DFT results

Formula  System  Functional  Remark  Result
the aqueous cleavage of the Si-N bond of Si(OH)3-NH2 (a cluster model of silicon nitride) by H3PO4  1 further explicit water, etchant at 1 mol/L, associative path  DLPNO-CCSD(T)/CBS//B3LYP-D4 plus ωB97M-V/SMD solvation  this method missed its lab check; the change with temperature is unreliable; ωB97M-V's Si-N barriers are far below those from measured etch rates  lg(k/s⁻¹) per bond from Eyring theory at 80 °C and c(etchant) = 1 mol/L 9.1; lg(k/s⁻¹) per bond from Eyring theory at 160 °C and c(etchant) = 1 mol/L 10.0
gas-phase reaction LaCp3(CO) → LaCp3 + CO  -  a collision-limit estimate on CCSD(T)//PBE0-D3(BJ)  not checked against measurements  upper bound on log10(k∞/s⁻¹) at 200 °C 12.9